Formula & Symmetry & Functional & Remark & Fe$_2$Ni$_3$Cu–Fe$_2$Pt$_3$Cu mixing energy (P4/mmm endmembers as reference) [meV/atom] \\
\hline
Cu$_2$PtNi$_5$Fe$_4$ & I4/mmm & DFT-r2SCAN & doubtful: it includes the strain energy of another functional's geometry & 1.894 \\